First-principles data

Task: estimate the isotropic Eliashberg theory in PBEsol result for Pd4Ga3Si (R3).
Answer: superconducting transition temperature from isotropic Eliashberg theory 0.0 K

Q: What does DFT-r2SCAN give for Cl₂Cs₂F₃Pd (I4/mmm)?
A: The computed Eg is 1.69 eV.

Task: estimate the a fit to the RPA's screening (on r2SCAN's bands) result for CaCd₂P₂ (P-3m1).
Answer: screening parameter μ 1.25 Å⁻¹

Task: estimate the r2SCAN+rVV10 result for MoO3 (P63/m).
Answer: dn_avg/dP 21.01 10⁻³ per GPa, max. stress optical coefficient (SOC) 6.91 per TPa, maximum acousto-optical figure of merit n⁶p²/(ρv³) for longitudinal sound waves 16.2 10⁻¹⁵ s³/kg and largest Brillouin scattering figure of merit n⁷p²/ρv 262 10⁻⁹ m² s/kg

Task: estimate the DFT-r2SCAN result for AgCaMg (Pnma).
Answer: width of the photon-energy range with indefinite permittivity 0.00 eV, CIELAB chroma C*ab 2, L* value 92, colour coordinate a* 0.00, b* 2 and minimum principal-axis plasma energy ħω_p,min 4.36 eV

Task: estimate the DFT-PBEsol result for Al₂GaRu₂ (I4/mmm).
Answer: ρ(300 K) 11.0 μΩ cm

Q: What does r2SCAN+rVV10 give for spinel Al₂HgSe₄?
A: The E_form is -0.78 eV per atom.

Q: What does r2SCAN+rVV10 with independent particles and HSE06's gap give for NaNbTe2 (P63/mmc) (gap: HSE06, wavelength: 1064, thickness: 500)?
A: The ε∞ (IPA) is 13.38.

Q: What does DFT-r2SCAN give for BaGeLiNi (Cmcm)?
A: The E_form is -0.31 eV per atom.

Q: What does DFT-HSE06 give for Rb2Li2TiS4 (C222)?
A: The computed direct gap Eg^dir is 3.54 eV, the ρ is 2.57 g/cc and the energy relative to competing phases is -20 meV/atom.

Q: What does r2SCAN+rVV10 give for Li4OBr2 (P-6)?
A: The lithium-7 quadrupolar coupling is 0.701 MHz.

Task: estimate the DFT-r2SCAN result for Li3NiNCl (Pmmm).
Answer: ρ 2.29 g/cc, energy relative to competing phases 121 meV/atom, energy of cohesion 3.41 eV per atom and DOS at EF 0.20 per eV per atom

Task: estimate the DFT-HSE06 result for O₂SrTeTh (Cmcm).
Answer: cell volume per atom 22.1 Å³/atom

Q: What does DFT-HSE06 give for Zn(HCO2)(OH) (Cc)?
A: The computed Eg is 6.50 eV.

Q: What does r2SCAN+rVV10 give for Na₂PbSn (R3m)?
A: The E_form is -0.18 eV per atom.

Task: estimate the DFT-r2SCAN result for Fe₂MgP₂ (I4/mmm).
Answer: highest zone-centre vibrational wavenumber excluding the longitudinal-optical (LO) shift 407 cm-1, lowest optic-mode frequency ω_opt,min 188 cm-1 and RMS phonon frequency 290 cm-1